DFT results

HSEsol+SOC gives the tetragonal LuCu₂Si₂(100) surface (I4/mmm) (3.9 Å thick film) (remark: doubtful: it includes the strain energy of another functional's geometry) a surface energy of 1.81 J/m2. MS-B86bl predicts that the (010) surface of InPd4Sb3 (Imm2) (11.2 Å film) (remark: doubtful: it includes the strain energy of another functional's geometry) has a surface energy of 1.10 J/m2.